According to the Wannier-Mott model (on r2SCAN's masses and permittivity), Li5Mg3GeN5 (P1) (remark: by the Wannier-Mott model) has a calculated excitonic binding energy entering the optical bandgap of 0.14 eV.

According to DFT (r2SCAN), zirconium niobium silicide (ZrNbSi2) (P4/mbm) has a ΔE_f of -0.72 eV per atom.

According to DFT (PBEsol), a (10-10)-oriented surface of intermetallic TcMn6Os (P-6m2) (no spin) has a surface formation energy of 3.30 J/m2.

At the DFT (r2SCAN) level, lanthanum hafnium nitride (La3Hf4N3) (P312) (remark: the magnetic order is undecided) shows a highest magnetic moment on any atom of 0.24 Bohr magnetons, a saturation magnetisation μ_0M_s of 0.01 T, a spin polarization ratio at the Fermi energy (absolute value) of 6 % and a min(E_non-FM) − E_FM of 3 meV per magnetic atom.

According to r2SCAN+rVV10 fit to orders, cesium iron selenide (CsFeSe2) (C2/c) (transition: Néel) has a θ_CW (fit to energies of magnetic configurations) of -2115 K.

At the DFT (r2SCAN) level, cesium titanium telluride (Cs6Ti7Te14) (R-3) (remark: the magnetic order is undecided) shows a highest magnetic moment on any atom of 0.93 Bohr magnetons, a saturation magnetisation μ_0M_s of 0.08 T, a spin polarization ratio at the Fermi energy (absolute value) of 100 % and a min(E_non-FM) − E_FM of 0.0 meV per magnetic atom.

At the DFT (r2SCAN) level, gold ruthenium molybdenum oxide (Au2RuMoO6) (P3) shows a calculated VBM–CBM gap of 0.00 eV.

At the DFT (r2SCAN) level, lanthanum platinum niobium oxide (LaPtNbO6) (Pc) shows a ΔE_f of -2.44 eV per atom.